Computed values

RPBE on rescaled r²SCAN geometries run on OsSi [Pm-3m], free-standing 0.94 nm diameter [100] nanowire, 16 atoms per repeat, as Os8Si8, 300 K, current along the wire (remark: not checked against measurements; functionals differ widely on its moments; its moments gain little, and may vanish with more k-points) finished: ballistic conductance = 8.95 G₀, ballistic conductance per cross-sectional area = 0.982 ×10¹⁵ S/m², ratio to the bulk's ballistic conductance per area = 2.15, ratio to the bulk's conductivity (at the same constant relaxation time) = 0.798
RPBE on rescaled r²SCAN geometries run on TaC [Fm-3m], free-standing 0.62 nm diameter [100] nanowire, 12 atoms per repeat, as Ta6C6, 300 K, current along the wire (remark: not checked against measurements) finished: ballistic conductance = 3.84 G₀, ballistic conductance per cross-sectional area = 0.981 ×10¹⁵ S/m², ratio to the bulk's ballistic conductance per area = 1.06, ratio to the bulk's conductivity (at the same constant relaxation time) = 0.665
RPBE on rescaled r²SCAN geometries run on OsAl [No. 221], free-standing [100] NW (diameter 0.83 nm), periodic Al6Os6 cell of 12 atoms, current parallel to the wire, at 300 K (remark: not checked against measurements; functionals differ widely on its moments; its moments gain little, and may vanish with more k-points) finished: ballistic conductance (Fermi level shifted by -0.2 eV) = 9.07 G₀, ballistic conductance (Fermi level shifted by -0.1 eV) = 10.4 G₀, ballistic conductance (Fermi level shifted by +0.1 eV) = 8.04 G₀, ballistic conductance (Fermi level shifted by +0.2 eV) = 7.52 G₀
r2SCAN meta-GGA run on Pd2Al3 [No. 164], free-standing [2-1-10] NW (diameter 0.98 nm), periodic Al12Pd8 cell of 20 atoms, current parallel to the wire, at 300 K (remark: not checked against measurements) finished: ballistic conductance = 8.33 G₀, ballistic conductance per cross-sectional area = 0.856 ×10¹⁵ S/m², ratio to the bulk's ballistic conductance per area = 1.59, ratio to the bulk's conductivity (at the same constant relaxation time) = 1.27
RPBE on rescaled r²SCAN geometries run on TiSi [No. 62], free-standing [010] NW (diameter 1.36 nm), periodic Ti18Si18 cell of 36 atoms, current parallel to the wire, at 300 K (remark: not checked against measurements; functionals differ widely on its moments) finished: ballistic conductance = 4.16 G₀, ballistic conductance per cross-sectional area = 0.216 ×10¹⁵ S/m², ratio to the bulk's ballistic conductance per area = 0.856, ratio to the bulk's conductivity (at the same constant relaxation time) = 0.344, share of the ballistic conductance in the majority spin channel = 52 %
PBEsol on rescaled r²SCAN geometries run on Cu2Al3 [No. 164], free-standing [0001] NW (diameter 1.22 nm), periodic Al24Cu16 cell of 40 atoms, current parallel to the wire, at 300 K (remark: not checked against measurements) finished: ballistic conductance (Fermi level shifted by -0.2 eV) = 6.86 G₀, ballistic conductance (Fermi level shifted by -0.1 eV) = 6.94 G₀, ballistic conductance (Fermi level shifted by +0.1 eV) = 5.26 G₀, ballistic conductance (Fermi level shifted by +0.2 eV) = 7.26 G₀
RPBE on rescaled r²SCAN geometries run on Al3Sc [No. 221], free-standing [111] NW (diameter 0.93 nm), periodic Al21Sc7 cell of 28 atoms, current parallel to the wire, at 300 K (remark: not checked against measurements; run without spin, though it may be magnetic) finished: ballistic conductance (Fermi level shifted by -0.1 eV) = 1.66 G₀
RPBE on rescaled r²SCAN geometries run on TiSi2 [No. 70], free-standing [001] NW (diameter 1.28 nm), a < b < c setting, 78 atoms per wire unit cell, composition Ti26Si52, T = 300 K, transport along the wire axis (remark: not checked against measurements; partly reconstructed from the ideal cut; functionals differ widely on its moments) finished: ballistic conductance = 1.46 G₀, ballistic conductance per cross-sectional area = 0.0869 ×10¹⁵ S/m², ratio to the bulk's ballistic conductance per area = 0.165, ratio to the bulk's conductivity (at the same constant relaxation time) = 0.0242, share of the ballistic conductance in the better-conducting spin channel = 51 %